1. HfZr₂Rh₃(001) surface (Immm), 14.9-Å-thick slab: DFT (r2SCAN) D(E) averaged from about 0.2 eV below to about 0.2 eV above EF 0.475 states/eV per atom
2. TaSi2C3 (P3m1): DFT (PBEsol) D(E) averaged from about 0.2 eV below to about 0.2 eV above EF 0.436 states/eV per atom